First-principles data

Task: estimate the r2SCAN meta-GGA result for an O atom (bonded to 1 In, 1 Ga and 1 Zn; 3.45 Å from the defect) at an O vacancy holding one H (charge +1; as H on metal; the missing O was bonded to 2 In and 1 Ga; nearest metals In at 2.1 Å, In at 2.2 Å, Ga at 2.9 Å, Zn at 3.8 Å and Zn at 4.1 Å) in underdense amorphous InGaZnO4 of density 5.53 g/cm³ (remark: such values missed their lab check; a learned potential made the glass).
Answer: quadrupole coupling C_Q of ¹⁷O 5.47 MHz and field-gradient asymmetry η 0.40

Task: estimate the HSE06 on r²SCAN geometries result for an O atom (bonded to 1 In and 3 Zn at 1.96 to 2.11 Å) in amorphous In-Ga-Zn-O (In:Ga:Zn = 1:3:2) (defect-free, melt-quenched sample 3) (remark: such values missed their lab check; a learned potential made the glass; the sign means little, as η is near 1).
Answer: quadrupole coupling C_Q of ¹⁷O -1.98 MHz